ZrHfC₂ (P4/mmm, No. 123), (110) slab, 6.9 Å thick by PET-OMAD-S (machine-learned potential) -> E_surf 1.87 J m-2
indium monosulfide (P6₃/mmc, No. 194), sheet, N = 2 layers by DFT-LDA -> hole eff. mass (directional harmonic avg.) 2.459 m_e
Al₂GaBN₄ (Aem2, No. 39) by HSE06@PBE -> calculated largest gap near EF 4.248 eV, calculated occupied-unoccupied gap 4.248 eV
vanadium aluminum carbide MAX phase (P6₃/mmc, No. 194), In at the Al position, 1 of 8 replaced by DFT (PBEsol) -> average DOS within approximately ±0.4 eV of the Fermi level 0.570 states/eV per atom
InAlNb₆ (Pm-3, No. 200) by MACE-MPA-0 (machine-learned potential) -> Hill shear modulus 64.35 GPa, VRH-averaged elastic modulus E 164.2 GPa, ω_max(Γ) of the simulation cell 166.9 cm^-1, Poisson's ratio from the Hill-averaged bulk and shear moduli 0.276, longitudinal sound velocity vl (polycrystalline) 5.119 km s⁻¹, polycrystalline transverse sound velocity 2.849 km s⁻¹
Ti₂SeS (P-6m2, No. 187), (11-20) slab, 6.6 Å thick by vdW-DF-cx -> E_vac − EF 3.74 eV
TlMo₃Te₃ (P6₃/m, No. 176), (0001) slab, 4.6 Å thick by MACE-MPA-0 (machine-learned potential) -> E_surf 0.60 J m-2
Ga5AlN3P3 (P3m1), Si substituting for N (next to 3 Al and 1 Ga), 1 in 9 by MACE-MPA-0 (machine-learned potential) -> energy of substitution 2.11 eV